DFT results

Calculations on Cu2TeSe (P-6m2) with revPBE yield a density of states within about 0.2 eV of the Fermi level of 0.620 states/eV per atom. With PBE, we obtain for Ba2Ru2N3F3 (Fmm2) (+1.6% uniaxial strain along [100], other dimensions held) a density of states within about 0.2 eV of the Fermi level of 0.186 states/eV per atom, an energy relative to the unstrained cell of 0.797 meV/atom and a uniaxial stress, positive in tension of 1.056 GPa. Calculations on a sheet of VWS2Se2 (+4% uniaxial strain in its plane, at right angles to a shortest lattice vector) with PBEsol yield a density of states within about 0.2 eV of the Fermi level of 0.550 states/eV per atom, an energy relative to the unstrained cell of 15.20 meV/atom and a uniaxial stress, positive in tension of 4.077 N/m. With r²SCAN, we obtain for BaAl4 (I4/mmm) a density of states within about 0.2 eV of the Fermi level of 0.243 states/eV per atom. Calculations on W3Mo2N5 (P-6m2) with LDA yield a density of states within about 0.2 eV of the Fermi level of 0.547 states/eV per atom. Calculations on Nb3Sn (Pm-3m) (-1% biaxial strain in the (111) plane) with PBEsol yield a density of states within about 0.2 eV of the Fermi level of 1.010 states/eV per atom. With MS2, we obtain for HfIr2NiSi4 (Pm) (+1.6% biaxial strain in the (010) plane, other dimensions held) a density of states within about 0.2 eV of the Fermi level of 0.514 states/eV per atom. With LDA, we obtain for TiMoCN (P3m1) (-3.6% biaxial strain in the (10-10) plane, other dimensions held) a density of states within about 0.2 eV of the Fermi level of 0.337 states/eV per atom.